First-principles data

* Li4Be2SnGe (P-4m2): MACE-MPA-0 (machine-learned potential) alloy formation enthalpy from the F-43m parent compounds Li<sub>2</sub>BeSn and Li<sub>2</sub>BeGe 6.536 meV per atom